* GeNi₅ in P2/m, No. 10: DFT (PBEsol) (remark: doubtful) total magnetic moment per atom 0.15 μB per atom